First-principles data

compound, space group, case, theory, remark, substitution energy [eV]
Si7C3Ge4, P1, "Bi_{Si} (site 6 of 7), 1 in 14", mBEEF, doubtful: it includes the strain energy of another functional's geometry, 1.87
SrNiSi3, I4mm, "Al_{Si} (5-fold site), 1 in 27", optB88-vdW, doubtful: it includes the strain energy of another functional's geometry, 0.08
Zr3Ni4Bi2Sb2, Fmm2, "vanadium substituting for Zr (site 2 of 2), 1 in 9", r2SCAN+rVV10, -, 2.23
Pd5AuIn3, P63/mcm, "Zn_{Pd} (14-fold site), 1 in 20", DFT (LDA), doubtful: it includes the strain energy of another functional's geometry, -0.03
TiTa3Co7Cu, P3m1, "Fe_{Co} (next to 6 Co), 1 in 21", PET-OMat-S (machine-learned potential), -, -0.03
Cr3Ir, Pm-3n, "Zn_{Ir}, 1 in 8", DFT-PBEsol, -, 0.83
Ag2CuAl4, R3m, "Pb substituting for Al (next to 3 Ag, 6 Al and 3 Cu), 1 in 16", MACE-MPA-0 (machine-learned potential), -, 1.25
Sb2SSe2, R3m, "Br substituting for S, 1 in 7", SevenNet-l3i5 (machine-learned potential), doubtful: it includes the strain energy of another functional's geometry, -0.86